Calculated properties

Q: What does HSE give for the Ga_As–As_Ga complex in ZB gallium monoarsenide (charge -1, spin 1/2, about C3v symmetry, nucleus: As with 4 Ga at 2.45 to 2.46 Å, 3.93 Å from the atom with the most spin, mean of 6 alike) (remark: this charge is never the stable one; rough, as it's sensitive to the k-mesh)?
A: The arsenic-75 quadrupolar coupling constant CQ is 5.60 MHz and the quadrupole asymmetry parameter is 0.43.